DFT results

LDA run on TiVGe2 in Pmm2 finished: formation energy from the elements = -0.37 eV/atom
PBEsol run on orthorhombic AgCu3Ga4Pt8 in Immm, pressure: 5 GPa finished: average volume per atom = 13.8 A^3/atom
PET-MAD-S 1.6+D3(BJ) (machine-learned potential) run on NaClF6 in R-3 finished: average volume per atom = 12.2 A^3/atom
PBEsol run on cubic LiPtVZn in F-43m finished: bulk modulus = 158 GPa
r²SCAN run on hexagonal NiSe2Zr6 in P-62m finished: average volume per atom = 19.5 A^3/atom
PBEsol run on monoclinic AgAsLi2S3Se in Cm, (100) plane strained biaxially by +1.2% finished: average volume per atom = 21.5 A^3/atom
PBEsol+SOC run on PrNi5 in P6/mmm, +2.4% biaxial strain in the (0001) plane (remark: doubtful: the cells may differ in a second way, such as a distortion that only some of them made, so their differences needn't come from the stated change) finished: near-Fermi-level density of states (DOS, window half-width ≈ 0.2 eV) = 2.403 states/eV per atom
r²SCAN run on Au2In2SnSb in R3m finished: formation energy from the elements = -0.14 eV/atom
PBEsol run on rhombohedral GeO3Zr in R3m finished: static dielectric constant κ = 16.6
HSE06+D3 run on monoclinic C6H4N2O4 in P2_1/c finished: CBM effective mass = 2.67 m0
PBEsol run on orthorhombic AsBMnO in Pmc2_1 finished: largest single-site spin moment (m_max) = 3.447 Bohr magnetons
HISS run on tetragonal CCu3S4 in I-42m, uniaxial [001] strain of -1% finished: average volume per atom = 15.4 A^3/atom